Q: What does HSE06 give for the B(N)-Al(B) complex in hexagonal boron nitride (at the measured lattice, charge -1, spin 1/2, about Cs symmetry, nucleus: N with 2 B at 1.41 Å and 1 Al at 1.77 Å, 3.13 Å from the atom with the most spin, mean of 2 alike)?
A: The a_iso(¹⁴N) is 5.17 MHz, the dipolar hyperfine coupling T of ¹⁴N (A∥ = A_iso + 2T) is 0.97 MHz, the e²Qq/h (¹⁴N) is -1.90 MHz, the asymmetry of the EFG tensor is 0.08, the Voronoi spin population of the atom is 0.016 electrons and the site-projected net spin of s character (PAW sphere) is 0.002 electrons.